First-principles data

## FeSb₂O₆ (P4₂/mnm), (001) face, terminated by half a plane of FeO₂, with SbO₂ beneath
r²SCAN results
surface energy: 0.89 J m⁻²

## bixbyite In₂O₃ (Ia3̄), Y incorporated on the In sublattice, site 24d at 0.28 0 0.25, in the growth that favours it most
r2SCAN with HSE06 band edges results
remark: further charges may be stable
ΔH_f (E_F = E_VBM + E_g/2): 0.25 eV